DFT results

W3Ni (Pm-3m, cubic) was studied in TPSS, where its E_f equals 0.20 eV/atom. VFeSb (F-43m) was studied in TPSS, where its E_f equals -0.18 eV/atom. ZrNi2Si2 (I4/mmm, tetragonal) was studied in DFT (PBEsol), where its E_f equals -0.90 eV/atom. Within DFT-LDA, Na4H3Cl (Pm-3m, cubic) is found to have an E_f of -0.72 eV/atom. InCu2Sb (P-6m2) was studied in DFT (PBEsol), where its E_f equals -0.03 eV/atom. fergusonite yttrium niobate (C2/c, monoclinic) was studied in DFT-LDA, where its E_f equals -3.57 eV/atom. Within DFT (PBEsol), dicobalt phosphide (Co2P) (Fm-3m, cubic) (remark: doubtful) is found to have an E_f of -0.63 eV/atom. Experiment gives Co2P (Pnma) a formation enthalpy of -45 kcal/mol, or -0.65 eV/atom (298 K). Within r2SCAN meta-GGA, rock salt indium(III) nitride (Fm-3m, cubic) is found to have an E_f of 0.07 eV/atom. When InN (P63mc) is measured, the formation enthalpy is -17 kJ/mol. Within LAK, Pb2SnS3 (I4/mmm, tetragonal) (remark: doubtful: it includes the strain energy of another functional's geometry) is found to have an E_f of -0.61 eV/atom. Within PET-OMAD-S (machine-learned potential), ordered W0.5Mo0.5Si2 (P4/mmm, tetragonal) is found to have an E_f of -0.52 eV/atom. TiNbN (P3m1) was studied in DFT (PBE), where its E_f equals -1.26 eV/atom. Within DFT (PBE), ZrSnS4 (I-4, tetragonal) (remark: doubtful: it relaxed to a cell whose proportions differ from the given one's by over 8%) is found to have an E_f of -0.77 eV/atom. Within revTPSS, ordered Sc0.5In0.5N (P3m1, trigonal) is found to have an E_f of -0.76 eV/atom. Al2GaN3 (Immm, orthorhombic) was studied in MACE-MPA-0 (machine-learned potential), where its E_f equals -0.82 eV/atom. SrCd2Ge2 (I4/mmm, tetragonal) was studied in PET-OMAD-S (machine-learned potential), where its E_f equals -0.34 eV/atom. ZrPtGe (F-43m, cubic) was studied in SevenNet-l3i5 (machine-learned potential), where its E_f equals -1.01 eV/atom. Sn5Si3 (P-43m) was studied in DFT (PBEsol), where its E_f equals 0.13 eV/atom. Within PBE+D4, HgZn2SSe2 (I-4m2, tetragonal) is found to have an E_f of -0.57 eV/atom. Within DFT (PBEsol), ZrVWC2 (R3m) is found to have an E_f of -0.43 eV/atom. Within DFT (PBEsol), ordered Ta0.5Nb0.5C (P4/mmm, tetragonal) is found to have an E_f of -0.66 eV/atom. Cu2PdH2 (I4/mmm, tetragonal) was studied in r2SCAN meta-GGA, where its E_f equals 0.07 eV/atom. Within DFT (PBEsol), CaCu5 (P6/mmm, hexagonal) is found to have an E_f of -0.10 eV/atom. Within WC, Mo2ZrCN2 (P3m1, trigonal) (remark: doubtful: it includes the strain energy of another functional's geometry) is found to have an E_f of -0.63 eV/atom. Within PET-OMAD-S (machine-learned potential), TiHfC2 (I41/amd) is found to have an E_f of -0.92 eV/atom. Nb2SiAs (P6_3/mmc, hexagonal) was studied in PET-OMAD-S (machine-learned potential), where its E_f equals -0.51 eV/atom. Within r2SCAN meta-GGA, TaMoCN (P3m1) is found to have an E_f of -0.51 eV/atom. Pt2CuAg (P4/mmm, tetragonal) was studied in MACE-MPA-0 (machine-learned potential), where its E_f equals 0.00 eV/atom. ZrSi2N3 (P-3m1, trigonal) was studied in PET-OMat-S (machine-learned potential), where its E_f equals -0.58 eV/atom. Within PET-OMat-S (machine-learned potential), TaRe2 (P-3m1, trigonal) is found to have an E_f of -0.06 eV/atom. Within MACE-MPA-0 (machine-learned potential), TiNb2N3 (P-6m2, hexagonal) is found to have an E_f of -1.21 eV/atom. Within r2SCAN meta-GGA, NaAlGa (P4/nmm, tetragonal) is found to have an E_f of -0.12 eV/atom. Within DFT-LDA, YC6 (Pm-3m, cubic) is found to have an E_f of 2.02 eV/atom.